DFT results

wurtzite aluminum nitride (space group P63mc, hexagonal), Ru at the Al position, q = -2, 3 unpaired spins by r2SCAN → nearest-neighbor Ru–N distance 2.16 angstrom, bond-stretching force constant k between Ru and its nearest N neighbor 5.6 eV/Å², interatomic distance r between Ru and its 2nd–4th closest N atoms 2.22 angstrom, Ru–N stretching force constant for the 2nd to 4th nearest N atoms 5.2 eV/Å²
outward diffusion of F at the N-terminated ε-TaN(10-11) surface, most weakly bound atom of a 4.8 atoms/nm² F adlayer (4 per cell), the rest remaining adsorbed, from its most stable site at a depth of 2.15–4.3 Å to its most stable subsurface site within 2.15 Å of the surface by BEEF-vdW on rescaled rev-vdW-DF2 geometries (remark: not checked against measurements; the saddle leads to a state with a displaced host atom) → overall activation barrier Ea (not ZPE-corrected) 1.11 eV
HCOOH on Cp-precovered Rh(111) (1.3 Cp/nm²), surface cell area 1.57 nm² by rev-vdW-DF2 → net Bader charge of the adsorbate -0.05 e, adsorption-induced work function shift Δφ -0.29 eV, maximum harmonic vibrational wavenumber of the adsorbate 2982 cm-1
O elimination from adsorbed CO2 to adsorbed CO on Si-terminated ZrSi2(021) (lattice axes c < a < b) by harmonic transition-state theory on r²SCAN+rVV10//rev-vdW-DF2 (remark: the same calculation in rev-vdW-DF2 missed its lab check on barriers) → 200 °C forward rate constant, log10(k/s⁻¹) 9.9, 300 °C forward rate constant, log10(k/s⁻¹) 10.5, 400 °C forward rate constant, log10(k/s⁻¹) 10.9, log10 kb (s⁻¹ per site, unit coverages) at 300 °C -0.2, reactive sticking coefficient at 300 °C (log10) -0.1